Task: estimate the r2SCAN0 result for Li2TlGaTe4 [I-4] (uniaxially strained by -1% along [001]).
Answer: calculated direct gap E_g,dir 2.529 eV

Task: estimate the HSE06 result for ScInW2O8 [P-3m1].
Answer: calculated direct gap E_g,dir 4.859 eV